Simulation summary

## clean Cu(111) surface, Hf atom (bonded to 4 Br, and to 3 Cu of the surface) of intact adsorbed HfBr4, surface coverage 1.14 nm⁻²
r²SCAN+rVV10 results
shortest bond length Hf-Br: 2.60 Å
longest bond length Hf-Br: 2.63 Å
shortest bond length Hf-Cu (to the surface): 2.42 Å
longest bond length Hf-Cu (to the surface): 3.23 Å
height above the adsorbate-free surface's top heavy atom: 2.2 Å